According to HSE06 hybrid DFT, Ru2MnNb (P4/mmm, No. 123) has a lowest optical phonon at the zone centre (negative if imaginary) of 142.2 cm⁻¹. At the r2SCAN meta-GGA level, In4AuPd2 (C2/m, No. 12) (shear strain of +3% between the [010] and [001] directions) (remark: doubtful: the k-mesh, or the interpolation on it, may be too coarse) shows a lowest optical phonon at the zone centre (negative if imaginary) of 62.14 cm⁻¹. At the PBE0 level, Ca3SiF2 (Cmcm, No. 63) shows a lowest optical phonon at the zone centre (negative if imaginary) of 66.54 cm⁻¹. According to r²SCAN+D3(BJ), AlIrTaLi (F-43m, No. 216) ((001)-plane biaxial strain: +4.5%) has a lowest optical phonon at the zone centre (negative if imaginary) of 149.5 cm⁻¹.